Calculated properties

freestanding ($\bar{1}$11)-oriented monoclinic HfO$_{2}$ (P21/c) thin film with a thickness of 6 cation layers, bare, doped with 1 La for Hf and 1 interstitial H per 44 Å² cell, dopants in the second cation layer | LDA on r2SCAN+rVV10 geometries (remark: not checked against measurements) | solution energy relative to hexagonal La$_{2}$O$_{3}$, H$_{2}$O and monoclinic HfO$_{2}$: 0.547 eV per La | E$_{vac}$ offset change vs. undoped film (dopant-side face − far face): 0.61 eV
Pca2_1 Hf$_{0.5}$Zr$_{0.5}$O$_{2}$ (100) slab in vacuum (6 cation layers), polar axis c, Hf and Zr in alternate planes, 1×2 cell, bare, doped with 1 La for Hf and 1 interstitial H per 51 Å² cell, dopants in the outermost cation layer at the face with the lower vacuum level before doping | PBEsol on r2SCAN+rVV10 geometries (remark: not checked against measurements; the doped film is only metastable) | solution energy relative to hexagonal La$_{2}$O$_{3}$, H$_{2}$O and monoclinic HfO$_{2}$: -1.867 eV per La | change with doping in E$_{vac}$(high) − E$_{vac}$(low), with high and low denoting the faces as ranked before doping: 0.96 eV
Pca2_1 ZrO$_{2}$ (100) slab in vacuum (6 cation layers), polar axis c, 1×2 cell, bare, doped with 1 La for Zr and 1 interstitial H per 51 Å² cell, dopants in the middle layers | r2SCAN on r2SCAN+rVV10 geometries (remark: not checked against measurements) | solution energy relative to hexagonal La$_{2}$O$_{3}$, H$_{2}$O and monoclinic ZrO$_{2}$: 0.580 eV per La | magnitude of the doping-induced change in the vacuum-level step: 0.15 eV